| crystal | space group | case | theory | remark | result |
|---|---|---|---|---|---|
| Mg₂MnI₆ | P3̄1m | 2D sheet, layer count 1 | r2SCAN+rVV10 | - | net spin moment 0.56 Bohr magnetons per atom |
| La₂FeIr₄Ge₃ | P4̄m2 | neutral antisite Ir on the La sublattice (IrLa), 30-atom simulation cell, with respect to the elemental phases | GGA-PBEsol | not the ground state | defect formation enthalpy ΔH_f 5.32 eV |
| chalcopyrite zinc tin arsenide | I4̄2d | Sc on the Sn site (ScSn), on 1 of 10 sublattice sites | GGA-PBEsol | doubtful | substitution energy -0.70 eV |
| Sc3SnN2 | P63/mmc | - | r2SCAN-L | - | D(E) averaged from about 0.4 eV below to about 0.4 eV above E_F 0.262 states/eV per atom |
| YCo₄Sn₆(0 0 1) surface | I4̄2m | 9.3 Å thick film | OFR2 | - | D(E) averaged from about 0.2 eV below to about 0.2 eV above E_F 0.678 states/eV per atom |
| AgCdAlTe₃(0 1 0) surface | Cm | 11.1 Å thick film | HISS+SOC | - | ionisation energy 5.85 eV |
| IrCu₂Al₉ | P4/mmm | Zn on the Al site (ZnAl) (site 4 of 4), on 1 of 36 sublattice sites | r²SCAN | - | D(E) averaged from about 0.4 eV below to about 0.4 eV above E_F 0.315 states/eV per atom |
| K2NaCoN6O12 | Fm-3 | neutral H interstitial, 44-atom cell | HSE | - | calculated width of the largest electronic gap close to E_F 2.580 eV; calculated energy gap between occupied and unoccupied states 2.580 eV; total magnetization of the cell 1 Bohr magnetons; maximum local spin moment 0.250 Bohr magnetons |